DFT results

HISS gives the (100) surface of Sn2Ge3C [Imm2] (9.7 Å film) (remark: doubtful: it includes the strain energy of another functional's geometry) a surface energy per unit area of 0.6 J m-2.
r²SCAN gives HfMoSb4(010) surface [Cm] (slab thickness = 5.4 Å) a mean nearest-neighbour (NN) spacing of 2.785 Å, a separation of the film's two opposite outermost atomic planes of 4.200 Å and a separation of the closest pair of atoms of 2.657 Å.
r²SCAN gives Cu incorporated on the Au sublattice in Au2Pt3 [P-3m1] (1 out of 14) an electronic density of states near the Fermi level (within about 0.4 eV) of 0.867 states/eV per atom.
r²SCAN gives AsB4GaP3Sb [P1] a directionally averaged hole effective mass (harmonic mean) of 0.299 m₀ and an excess enthalpy over a mechanical mixture of I-4 GaB4P4Sb and I-4 GaB4As4Sb of 2.074 meV/atom.
HSE06 predicts that the neutral C interstitial in PtRu2Ta [P4/mmm] (supercell size: 32 atoms, reference: pure elements) (remark: doubtful: it includes the strain energy of another functional's geometry) has an E_form of -0.4 eV.
r2SCAN+SOC gives AgCuMg3Y3Zn [P3] an electronic density of states near the Fermi level (within about 0.4 eV) of 0.783 states/eV per atom.
PBEsol predicts that Co4Ga3Mg(11-20) surface [R-3m] (slab thickness = 6.1 Å) has a mean nearest-neighbour (NN) spacing of 2.417 Å, a separation of the film's two opposite outermost atomic planes of 4.823 Å and a separation of the closest pair of atoms of 2.336 Å.
optB88-vdW gives Hg incorporated on the Zn sublattice (9-fold site) in Al7Y3Zn4 [C2/m] (1 out of 12) (remark: doubtful: it includes the strain energy of another functional's geometry) a substitution energy of 0.4 eV.
HISS predicts that Al incorporated on the Zn sublattice in Pt2RhZn4 [I4/mmm] (with 6.25% aluminum) has an electronic density of states near the Fermi level (within about 0.4 eV) of 0.230 states/eV per atom.
HSEsol gives N substituting for P in rock-salt InP [Fm-3m] (1 in 16) an electronic density of states near the Fermi level (within about 0.4 eV) of 0.297 states/eV per atom.
r2SCAN+SOC gives the neutral H interstitial in Al4Au8Y [C2/m] (supercell size: 26 atoms) an electronic density of states near the Fermi level (within about 0.4 eV) of 0.301 states/eV per atom.
PBEsol predicts that LaCu6Si2 [P4/mmm] has a single-crystal elastic constant C33 of 203.2 GPa, a single-crystal elastic constant C44 of 83.84 GPa and a VRH Poisson's ratio of 0.290.
PBEsol predicts that Mg substituting for Ag in AgInSe2 [R-3m] (1 in 7) has an electronic density of states near the Fermi level (within about 0.4 eV) of 0.250 states/eV per atom.
HSE06 gives Ni3Ti2(001) surface [Cmcm] (slab thickness = 8.5 Å) a theoretical E_g of 0.0 eV.
PET-MAD-S 1.6 (machine-learned potential) gives AgAlZr [P6_3/mmc] (remark: without LO-TO splitting) a highest optical phonon frequency at Γ of 298 cm⁻¹.
r2SCAN+D3(BJ) predicts that Cd incorporated on the Ag sublattice in AgCNO [P2_1/m] (1 out of 8) has an a-axis length of 3.352 Å, a b-axis length of 6.274 Å, a c of 5.734 Å, a mean dopant–neighbour distance over the 2 closest atoms of 2.227 Å and a lattice volume change on a per-atom basis of -2.276 %.